r2SCAN ΔSCF on r2SCAN+rVV10 geometries run on clean NiSi(010) surface (indexed in Pnma with b as the shortest axis), O atom (bonded to C, and to Si of the surface) of intact adsorbed CO2, coverage 0.89 per nm² (remark: its lab check passed, but had no case like this; the thin slab distorts; the surface is metastable, as it has a lower form) finished: binding energy Eb of the oxygen 1s level with respect to the Fermi energy after calibration to one experimental line = 531.36 eV
DD-r2SCAN run on 4H-silicon carbide, N at an interstitial site, in its lowest form at each charge (remark: not checked against measurements) finished: lowest eigenvalue of the elastic dipole tensor in charge state +1, with the Fermi level at the VBM (positive for lattice expansion) = 7.7 eV, middle of the three eigenvalues of the elastic dipole P, charge state q = +1, Fermi level pinned at the VBM, P > 0 for expansion = 9.8 eV, P_max(q = +1, EF = E_VBM), largest eigenvalue of the elastic dipole tensor (positive = expansion) = 28.2 eV